First-principles data

a test of r2SCAN+U+rVV10's magnetic order (no splitting calculated) run on MnCr2I6 [Pnnm] finished: HSE06-calculated average altermagnetic (AM) splitting of opposite-spin bands = 0.000 eV